Computed values

## thortveitite-type manganese pyrovanadate(110) surface, 15.3 Å thick
r²SCAN results
IP: 5.81 eV
measured: Mn2V2O7 (phase not stated): ionisation energy 5.5 eV (film, UPS)

## ZnCdO₂(110) surface in No. 123, 6.8 Å thick
r²SCAN results
IP: 4.71 eV

## Sb₄Se₃Te₃ in No. 6, free-standing 2D crystal, 1 monolayer
PBE+D3(BJ) results
remark: doubtful
IP: 5.43 eV

## PbGeSSe in Pmn21, (100) surface, 4.0 Å film
GGA-PBEsol results
IP: 4.76 eV

## wurtzite AlSb in P63mc, (11-20) surface, 8.7 Å film
HSE06@PBE results
IP: 5.37 eV
measured: AlSb (phase not stated): ionisation energy 5.22 eV (photothreshold)

## defect stannite zinc indium selenide(101) surface, 15.7 Å thick
PBE+D3 results
IP: 5.76 eV

## hafnium dioxide(100) surface in No. 29, 5.3 Å thick
PW91 results
IP: 7.17 eV

## wurtzite indium(III) antimonide(101̄0) surface in No. 186, 11.8 Å thick
DFT-LDA results
IP: 4.70 eV
measured: InSb (F-43m): ionisation energy 4.77 eV (photothreshold)

## CoSBr in No. 59, free-standing 2D crystal, 1 monolayer
r²SCAN results
IP: 6.03 eV

## InGaS3 in R3c, (11-20) surface, 12.7 Å film
GGA-PBEsol results
IP: 6.60 eV

## GeTiO₄(100) surface in No. 65, 13.0 Å thick
GGA-PBE results
IP: 7.60 eV

## wurtzite gallium(III) phosphide(112̄0) surface, 5.7 Å thick
WC results
IP: 5.69 eV
measured: GaP (F-43m): ionisation energy 6.05 eV

## zinc-blende CdSe in F-43m, (110) surface, 12.9 Å film
PBEsol+D3(BJ) results
IP: 5.68 eV
measured: CdSe (phase not stated): ionisation energy 6.62 eV (single crystal, (110) face, 1x1 surface)

## In₃Ga₂As₄Sb(100) surface in No. 44, 6.4 Å thick
GGA-PBEsol results
IP: 4.74 eV

## 2H-silicon carbide(101̄0) surface, H-terminated 13.3 Å slab
r²SCAN results
IP: 5.11 eV

## AlYO₃(112̄0) surface in No. 156, 8.3 Å thick
GGA-PBEsol results
IP: 4.73 eV

## GaAlO₃(100) surface in No. 31, 10.7 Å thick
GGA-PBEsol results
remark: doubtful: the cells may differ in a second way, such as a distortion that only some of them made, so their differences needn't come from the stated change
IP: 6.94 eV

## aluminum arsenide(110) surface, 6.0 Å thick
r²SCAN results
IP: 5.60 eV
measured: AlAs (F-43m): ionisation energy 6 eV

## YGaAlN₃(100) surface in No. 4, 5.1 Å thick
HSE06@PBE results
IP: 4.24 eV

## Sn₄S₅Se₃, free-standing 2D crystal
HSE results
remark: doubtful
IP: 6.71 eV

## CdZnSSe(010) surface in No. 26, 14.1 Å thick
r²SCAN results
IP: 5.89 eV

## GaN in R-3m, (11-20) surface, 9.4 Å film
PBE+D3(BJ) results
IP: 4.21 eV
measured: GaN (P63mc): ionisation energy 7.5 eV (p-type; sum of electron affinity and band gap)

## calcium nitride fluoride(112̄0) surface in No. 166, 7.1 Å thick
GGA-PBE results
IP: 2.90 eV

## NaCl-type cesium iodide(001) surface, 7.8 Å thick
r²SCAN+D4 results
IP: 5.66 eV
measured: CsI (Pm-3m): ionisation energy 6.45 eV (photoelectric threshold)

## HfSSe in No. 11, free-standing 2D crystal, 1 monolayer
r²SCAN+D3(BJ) results
IP: 6.18 eV

## gallium(III) arsenide(110) surface, 10.2 Å thick
HSE06@PBE results
IP: 5.28 eV
measured: ionisation energy 5.56 eV (single crystal, (110) face, cleaved surface, photoelectric yield)

## aluminium oxide, (0001)-oriented slab, approx. thickness 9 Å, In instead of the outermost Al
GGA-PBEsol results
IP: 4.52 eV

## MgGeO3 in C2/m, (100) surface, 6.2 Å film
GGA-PBEsol results
IP: 7.90 eV

## Zn2SSe in P3m1, (11-20) surface, 5.8 Å film
BLYP+D3 results
IP: 5.75 eV

## tetragonal AGS(110) surface, 6.1 Å thick
vdW-DF results
IP: 6.02 eV

## CuPt-ordered Ga₂PAs(112̄0) surface, 5.9 Å thick
HSEsol results
IP: 5.62 eV

## In₃PAsSb(112̄0) surface in No. 156, 6.6 Å thick
GGA-PBE results
IP: 4.91 eV